DFT results

Within TM, Ni6SiGe (Fm-3m) is found to have an electronic DOS in a window of about ±0.4 eV centered on the Fermi energy of 0.642 states/eV per atom and a formation energy referenced to the Pm-3m phases of Ni3Si and Ni3Ge of 5.651 meV atom⁻¹. Within PET-MAD-S 1.6 (machine-learned potential), neutral Hf_{i} in hafnium titanium molybdenum nitride HfTiMo2N2 (Pm) (24-atom cell, from the pure elements) is found to have an E_f of 7.21 eV. In7As3Sb4 (C2/m) was studied in HISS, where its electronic DOS in a window of about ±0.4 eV centered on the Fermi energy equals 0.393 states/eV per atom. Within r²SCAN0, Nb_{Ta} (site 2 of 2) in strontium tantalum oxide SrTa4O11 (P6322) (1 in 8) is found to have a computed widest gap in the density of states around E_F of 5.956 eV and a computed ε(lowest unoccupied) − ε(highest occupied) of 5.956 eV. Within HSE06, the Ti-Ir-Ga compound TiIr2Ga (I4/mmm) is found to have an electronic DOS in a window of about ±0.4 eV centered on the Fermi energy of 0.196 states/eV per atom, a polycrystalline shear modulus in the Voigt-Reuss-Hill approximation of 130.5 GPa, a Hill-averaged Young's modulus of 335.6 GPa, an isotropic Poisson ratio (VRH) of 0.285, a v_L (polycrystal) of 5.443 km s⁻¹ and an isotropic aggregate V_S of 2.982 km s⁻¹. The (110) surface of V2AuS4 (Imm2) (12.3 Å film) was studied in HSE06, where its E_vac − E_CBM equals 4.56 eV. A (100)-oriented surface of titanium tantalum antimonide TiTaSb (I4/mmm) (4.0 Å film) was studied in r²SCAN+SOC, where its electronic DOS in a window of about ±0.2 eV centered on the Fermi energy equals 1.280 states/eV per atom. Ga_{Zn} in Nb-Ir-Zn compound NbIrZn (P-62m) (1 in 9) was studied in HSE06, where its ΔE_sub equals -0.92 eV. Within vdW-DF2, a neutral Si vacancy in BaAlSiF (P4/nmm) (32-atom cell) is found to have a max. atomic spin moment m_s of 0.000 Bohr magnetons. AlGa3Ge2O10 (Cm) was studied in TM (remark: doubtful: it includes the strain energy of another functional's geometry), where its formation energy from the elements equals -2.03 eV/atom. Ga substituting for Si in BaCo2Si2 (I4/mmm) (1 in 10) was studied in r2SCAN, where its electronic DOS in a window of about ±0.4 eV centered on the Fermi energy equals 0.418 states/eV per atom. Within PET-OMat-S (machine-learned potential), Cd_{Ga} (site 1 of 4) in InGa4NAs4 (R3m) (1 in 16) is found to have a ΔE_sub of 1.11 eV.